{"compound": "Sr2GaSbO6", "space_group": "I4/m", "method": "r2SCAN", "electron density-of-states effective mass [m_0]": 0.30, "effective density of states in the conduction band at 300 K [cm^-3]": 4.1e+18, "energy distance from the lowest conduction band to the next [eV]": 3.89, "effective mass of a hole (m*h) [m_0]": 1.7, "hole DOS effective mass [m_0]": 6.8, "valence-band effective DOS at 300 K [cm^-3]": 4.5e+20}
{"compound": "NaTl4Br5", "space_group": "Immm", "method": "r²SCAN+rVV10", "electron density-of-states effective mass [m_0]": 0.67, "effective density of states in the conduction band at 300 K [cm^-3]": 1.4e+19, "energy distance from the lowest conduction band to the next [eV]": 0.29, "effective mass of a hole (m*h) [m_0]": 0.72, "hole DOS effective mass [m_0]": 1.0, "valence-band effective DOS at 300 K [cm^-3]": 2.6e+19}
{"compound": "C9H13Cl3N2O", "space_group": "P-1", "method": "r²SCAN+rVV10", "electron density-of-states effective mass [m_0]": 10, "effective density of states in the conduction band at 300 K [cm^-3]": 8.5e+20, "energy distance from the lowest conduction band to the next [eV]": 0.01, "hole DOS effective mass [m_0]": 19, "valence-band effective DOS at 300 K [cm^-3]": 2e+21, "energy spacing of the two uppermost valence bands [eV]": 0.00}
{"compound": "PbZnIn2O6", "space_group": "R3", "method": "r2SCAN", "electron density-of-states effective mass [m_0]": 0.17, "effective density of states in the conduction band at 300 K [cm^-3]": 1.7e+18, "energy distance from the lowest conduction band to the next [eV]": 4.01, "effective mass of a hole (m*h) [m_0]": 4.0, "hole DOS effective mass [m_0]": 10, "valence-band effective DOS at 300 K [cm^-3]": 8.4e+20}
{"compound": "NH4Zr2(PO4)3", "space_group": "R3c", "method": "r2SCAN", "electron density-of-states effective mass [m_0]": 6.2, "effective density of states in the conduction band at 300 K [cm^-3]": 3.8e+20, "energy distance from the lowest conduction band to the next [eV]": 0.00, "effective mass of a hole (m*h) [m_0]": 3.0, "hole DOS effective mass [m_0]": 2.9, "valence-band effective DOS at 300 K [cm^-3]": 1.3e+20}
{"compound": "Ba20Ru11IrO48", "space_group": "Pm", "method": "r2SCAN", "electron density-of-states effective mass [m_0]": 9.2, "effective density of states in the conduction band at 300 K [cm^-3]": 7e+20, "spacing of the two lowest conduction bands in the spin channel of the CBM [eV]": 0.09, "absolute energy difference between the majority- and minority-spin conduction band edges [eV]": 0.06, "effective mass of a hole (m*h) [m_0]": 11, "hole DOS effective mass [m_0]": 5.8}
{"compound": "PuBr2Cl2", "space_group": "Cmmm", "method": "r²SCAN+rVV10", "electron density-of-states effective mass [m_0]": 4.7, "effective density of states in the conduction band at 300 K [cm^-3]": 2.5e+20, "spacing of the two lowest conduction bands in the spin channel of the CBM [eV]": 0.00, "absolute energy difference between the majority- and minority-spin conduction band edges [eV]": 1.29, "effective mass of a hole (m*h) [m_0]": 3.7, "hole DOS effective mass [m_0]": 2.7}
{"compound": "NASICON-type Ti4Sn(PO4)6", "method": "r2SCAN", "electron density-of-states effective mass [m_0]": 22, "effective density of states in the conduction band at 300 K [cm^-3]": 2.5e+21, "energy distance from the lowest conduction band to the next [eV]": 0.00, "effective mass of a hole (m*h) [m_0]": 7.3, "hole DOS effective mass [m_0]": 4.6, "valence-band effective DOS at 300 K [cm^-3]": 2.5e+20}
{"compound": "Rb2CdI2Cl2", "space_group": "I4/mmm", "method": "r²SCAN+rVV10", "electron density-of-states effective mass [m_0]": 0.46, "effective density of states in the conduction band at 300 K [cm^-3]": 7.9e+18, "energy distance from the lowest conduction band to the next [eV]": 2.49, "effective mass of a hole (m*h) [m_0]": 3.1, "hole DOS effective mass [m_0]": 10, "valence-band effective DOS at 300 K [cm^-3]": 8.1e+20}
{"compound": "Ba2MgIn2P4", "space_group": "C2/m", "method": "r²SCAN+rVV10", "electron density-of-states effective mass [m_0]": 0.75, "effective density of states in the conduction band at 300 K [cm^-3]": 1.6e+19, "energy distance from the lowest conduction band to the next [eV]": 0.31, "effective mass of a hole (m*h) [m_0]": 0.66, "hole DOS effective mass [m_0]": 2.7, "valence-band effective DOS at 300 K [cm^-3]": 1.1e+20}
{"compound": "RbTl2AsBr6", "space_group": "R-3", "method": "r²SCAN+rVV10", "electron density-of-states effective mass [m_0]": 2.7, "effective density of states in the conduction band at 300 K [cm^-3]": 1.1e+20, "energy distance from the lowest conduction band to the next [eV]": 0.08, "effective mass of a hole (m*h) [m_0]": 3.7, "hole DOS effective mass [m_0]": 5.0, "valence-band effective DOS at 300 K [cm^-3]": 2.8e+20}
{"compound": "C2H6FeO6", "space_group": "P2_1/c", "method": "r²SCAN+U+rVV10", "electron density-of-states effective mass [m_0]": 8.6, "effective density of states in the conduction band at 300 K [cm^-3]": 6.3e+20, "spacing of the two lowest conduction bands in the spin channel of the CBM [eV]": 0.11, "hole DOS effective mass [m_0]": 26, "valence-band effective DOS at 300 K [cm^-3]": 3.2e+21, "splitting between the top valence band and the next same-spin band [eV]": 0.12}
{"compound": "Ca3InAs3", "space_group": "Pnma", "method": "r²SCAN+rVV10", "electron density-of-states effective mass [m_0]": 0.67, "effective density of states in the conduction band at 300 K [cm^-3]": 1.4e+19, "energy distance from the lowest conduction band to the next [eV]": 0.00, "effective mass of a hole (m*h) [m_0]": 0.51, "hole DOS effective mass [m_0]": 0.82, "valence-band effective DOS at 300 K [cm^-3]": 1.9e+19}
{"compound": "C19H16F4O", "space_group": "P-1", "method": "r²SCAN+rVV10", "electron density-of-states effective mass [m_0]": 7.4, "effective density of states in the conduction band at 300 K [cm^-3]": 5e+20, "energy distance from the lowest conduction band to the next [eV]": 0.05, "effective mass of a hole (m*h) [m_0]": 9.6, "hole DOS effective mass [m_0]": 6.7, "valence-band effective DOS at 300 K [cm^-3]": 4.3e+20}
{"compound": "Rb2Ag2NpS4", "space_group": "C2/m", "method": "r²SCAN+rVV10", "electron density-of-states effective mass [m_0]": 8.6, "effective density of states in the conduction band at 300 K [cm^-3]": 6.3e+20, "spacing of the two lowest conduction bands in the spin channel of the CBM [eV]": 0.01, "effective mass of a hole (m*h) [m_0]": 1.4, "hole DOS effective mass [m_0]": 2.7, "valence-band effective DOS at 300 K [cm^-3]": 1.1e+20}
{"compound": "CaAs2O6", "space_group": "P-31m", "method": "r2SCAN", "electron density-of-states effective mass [m_0]": 0.49, "effective density of states in the conduction band at 300 K [cm^-3]": 8.6e+18, "energy distance from the lowest conduction band to the next [eV]": 1.64, "effective mass of a hole (m*h) [m_0]": 5.9, "hole DOS effective mass [m_0]": 18, "valence-band effective DOS at 300 K [cm^-3]": 1.9e+21}
{"compound": "Li2CaNpF8", "space_group": "C2", "method": "r2SCAN", "electron density-of-states effective mass [m_0]": 32, "effective density of states in the conduction band at 300 K [cm^-3]": 4.5e+21, "spacing of the two lowest conduction bands in the spin channel of the CBM [eV]": 0.16, "hole DOS effective mass [m_0]": 32, "valence-band effective DOS at 300 K [cm^-3]": 4.6e+21, "splitting between the top valence band and the next same-spin band [eV]": 0.05}
{"compound": "NiAl2O4", "space_group": "Cm", "method": "r²SCAN+U", "electron density-of-states effective mass [m_0]": 8.4, "effective density of states in the conduction band at 300 K [cm^-3]": 6.2e+20, "spacing of the two lowest conduction bands in the spin channel of the CBM [eV]": 0.07, "hole DOS effective mass [m_0]": 15, "valence-band effective DOS at 300 K [cm^-3]": 1.5e+21, "splitting between the top valence band and the next same-spin band [eV]": 0.20}
{"compound": "Ag3CuS2", "space_group": "I4_1/a", "method": "r2SCAN", "electron density-of-states effective mass [m_0]": 0.54, "effective density of states in the conduction band at 300 K [cm^-3]": 9.9e+18, "energy distance from the lowest conduction band to the next [eV]": 0.00, "effective mass of a hole (m*h) [m_0]": 1.3, "hole DOS effective mass [m_0]": 6.3, "valence-band effective DOS at 300 K [cm^-3]": 4e+20}
{"compound": "anti-Ruddlesden–Popper Ca4As2O", "method": "r2SCAN", "electron density-of-states effective mass [m_0]": 0.38, "effective density of states in the conduction band at 300 K [cm^-3]": 5.9e+18, "energy distance from the lowest conduction band to the next [eV]": 0.60, "effective mass of a hole (m*h) [m_0]": 0.76, "hole DOS effective mass [m_0]": 1.1, "valence-band effective DOS at 300 K [cm^-3]": 3e+19}
{"compound": "AgScTe2", "space_group": "P-4m2", "method": "r²SCAN+rVV10", "electron density-of-states effective mass [m_0]": 2.8, "effective density of states in the conduction band at 300 K [cm^-3]": 1.2e+20, "energy distance from the lowest conduction band to the next [eV]": 0.00, "effective mass of a hole (m*h) [m_0]": 1.1, "hole DOS effective mass [m_0]": 3.9, "valence-band effective DOS at 300 K [cm^-3]": 1.9e+20}
{"compound": "HfP2S7", "space_group": "Fddd", "method": "r²SCAN+rVV10", "electron density-of-states effective mass [m_0]": 3.3, "effective density of states in the conduction band at 300 K [cm^-3]": 1.5e+20, "energy distance from the lowest conduction band to the next [eV]": 0.00, "effective mass of a hole (m*h) [m_0]": 2.2, "hole DOS effective mass [m_0]": 4.5, "valence-band effective DOS at 300 K [cm^-3]": 2.4e+20}
{"compound": "CsSrAsSe4", "space_group": "P2_1/m", "method": "r²SCAN+rVV10", "electron density-of-states effective mass [m_0]": 0.71, "effective density of states in the conduction band at 300 K [cm^-3]": 1.5e+19, "energy distance from the lowest conduction band to the next [eV]": 0.33, "effective mass of a hole (m*h) [m_0]": 0.99, "hole DOS effective mass [m_0]": 3.2, "valence-band effective DOS at 300 K [cm^-3]": 1.4e+20}
{"compound": "Li(NH3)2NH2", "space_group": "C222_1", "method": "r²SCAN+rVV10", "electron density-of-states effective mass [m_0]": 0.49, "effective density of states in the conduction band at 300 K [cm^-3]": 8.6e+18, "energy distance from the lowest conduction band to the next [eV]": 2.14, "effective mass of a hole (m*h) [m_0]": 9.3, "hole DOS effective mass [m_0]": 19, "valence-band effective DOS at 300 K [cm^-3]": 2e+21}